Simulation summary

## a Ge dangling bond (backed by two Ge and one O) with added NH2 near the interface of GeO2 on Ge(001), 0.8 Å into the Ge from interface 1
DFT-r2SCAN results
remark: one site in one model; shallow levels aren't counted; a lower structure may be missing; the passivant also bonds to other atoms; its depth differs with its charge
stable charge across the gap of Ge: 0.00 e